In2Ga2P3Sb (space group Amm2)
functional: r²SCAN
remark: doubtful: it includes the strain energy of another functional's geometry
formation energy: -0.3 eV per atom

ScInGa4Al2N8 (space group I-4m2)
functional: GGA-PBEsol
remark: doubtful: it includes the strain energy of another functional's geometry
formation energy: -1.0 eV per atom

PrCrSb3 (praseodymium chromium antimonide) (space group Pbcm)
functional: GGA-PBE
formation energy: -0.5 eV per atom

Cd3In2O6 (space group R3m)
functional: LAK
remark: doubtful: it includes the strain energy of another functional's geometry
formation energy: -1.6 eV per atom